{"formula": "non-crystalline InGaZnO₄ formed by cooling at 3 kelvin per picosecond", "case": "In atom (bonded to 5 O; 3.95 Å from the defect) at an O vacancy holding two H (charge +2; as one H on metal and a hydroxyl; the missing O was bonded to 1 In, 1 Ga and 1 Zn; nearest metals In at 2.0 Å, Ga at 2.0 Å, Zn at 2.5 Å, Zn at 2.9 Å and Ga at 2.9 Å)", "xc": "LAK on r²SCAN geometries", "remark": "such values missed their lab check, which had only other elements; a learned potential made the glass", "¹¹⁵In C_Q [MHz]": -140}
{"formula": "amorphous In₂O₃", "case": "In atom (bonded to 6 O; 3.98 Å from the defect) at an O vacancy (charge +2; the missing O was bonded to 3 In; nearest metals In at 2.5 Å, In at 2.9 Å, In at 3.2 Å, In at 3.6 Å and In at 3.8 Å)", "xc": "LAK on r²SCAN geometries", "remark": "such values missed their lab check, which had only other elements; a learned potential made the glass; includes a lasting rearrangement of the glass", "¹¹⁵In C_Q [MHz]": -313}
{"formula": "a-InGaZnO (In:Ga:Zn = 10:1:1)", "case": "In atom (bonded to 5 O; to 6 O without the defect; 2.62 Å from the defect) at an O vacancy holding two H (charge +2; as one H on metal and a hydroxyl; the missing O was bonded to 3 In and 1 Zn; nearest metals In at 1.9 Å, In at 2.3 Å, Zn at 2.6 Å, In at 2.8 Å and In at 3.4 Å)", "xc": "r2SCAN", "remark": "such values missed their lab check, which had only other elements; a learned potential made the glass", "¹¹⁵In C_Q [MHz]": 311, "quadrupole asymmetry parameter η": 0.45}